Computed values

compound	case	functional	remark	result
gas-phase reaction ZnMe(SiH3) → Zn(SiH3) + Me	-	a collision-limit estimate on CCSD(T)//PBE0-D3(BJ)	not checked against measurements	upper bound on log10(k∞/s⁻¹) at 200 °C -16.5; upper bound on log10(k∞/s⁻¹) at 300 °C -10.5; upper bound on log10(k∞/s⁻¹) at 400 °C -6.3
Mo(110) surface with a 1/2 ML (2×1) oxygen overlayer in threefold sites	C atom (bonded to 2 H and 2 C; one of 2 alike) of intact adsorbed BuNH2, adsorption density 0.89 nm⁻²	r²SCAN+rVV10	-	internuclear distance of the carbon-hydrogen bond 1.10 angstrom; bond distance R(C–C) 1.52 angstrom; z − z(top heavy atom of the adsorbate-free surface) 3.0 angstrom
wurtzite-type AlN with scandium substituted on 27.1% of the cation sites	stress-free, Al35Sc13N48 SQS supercell, one configuration	r²SCAN+rVV10	-	effective coordination number of aluminum 4.0; average bond length of Al 1.903 angstrom; effective coordination number of scandium 4.0; average bond length of Sc 2.071 angstrom; effective coordination number of nitrogen 3.8; average bond length of N 1.933 angstrom
Σ3 (55-7)/(-1-13) [1-10] asymmetric tilt grain boundary in gold, fcc phase	-	LAK + Landauer transport	the same calculation in r2SCAN missed its lab check; a lower structure may exist; may depend on the cell's size	areal resistance 0.225 fΩ m²; 1 − T̄ for electrons incident from the (55-7) grain (T̄ = mean transmission probability) 15.1 %; 1 − T̄ for electrons incident from the (-1-13) grain (T̄ = mean transmission probability) 17.4 %; areal Landauer conductance 0.7241 ×10¹⁵ S/m²